[DFT-r2SCAN] Mo2FeB2 (Immm, no. 71): reflectance at a wavelength of 450 nm = 51 %, reflectance at a wavelength of 550 nm = 56 %, reflectance at a wavelength of 633 nm = 59 %, reflectance at a wavelength of 650 nm = 60 %
[DFT-r2SCAN] NaCa2LaO4 (P2/m, no. 10): electron effective mass = 0.71 m₀
[DFT-r2SCAN] MgPd6Sb2 (C2/m, no. 12): compression modulus = 135 GPa
[r2SCAN shifted to the HSE06 gap] BaGe2F6 (C2/c, no. 15): lowest photon energy with direct absorption coefficient α_dir ≥ 1 μm⁻¹ = 5.90 eV, calculated optical absorption onset relative to E_g = 0.15 eV, lowest photon energy with direct absorption coefficient α_dir ≥ 10 μm⁻¹ = 5.99 eV, α_dir(589 nm) = 0.00 per μm, ideal solar cell efficiency η (thickness L = 0.5 μm, direct absorption) = 0.0 %